Calculated properties

| compound | symmetry | case | method | average nearest-neighbor outward relaxation at the defect site [angstrom] | maximum host-atom displacement Δr_max [angstrom] |
|---|---|---|---|---|---|
| orthorhombic Ga3AlP3Sb | Pmm2, no. 25 | neutral antisite Ga on the Sb sublattice (Ga_Sb), 32-atom cell | r2SCAN meta-GGA | -0.115 | 0.209 |
| monoclinic Pt6Ge3Si | C2/m, no. 12 | neutral Pt vacancy (V_Pt) (next to 3 Ge, 4 Pt and 2 Si), 30-atom cell | r2SCAN meta-GGA | -0.093 | 0.226 |